Q: What does PET-MAD-S 1.6 (machine-learned potential) give for Pb3Sn2S3Se2 (R3m)?
A: The shear modulus (VRH average) is 25.16 GPa, the Young's modulus (Voigt–Reuss–Hill average) is 65.04 GPa, the C11 is 84.55 GPa, the C12 is 31.41 GPa, the C13 is 41.74 GPa and the C33 is 72.00 GPa.